First-principles data

Task: estimate the AM05+SOC result for LiMnN (No. 31).
Answer: density of states within about 0.2 eV of the Fermi energy 0.334 states/eV per atom, maximum site-projected spin moment 0.925 Bohr magnetons and maximum on-site orbital magnetic moment (absolute value) 0.009 Bohr magnetons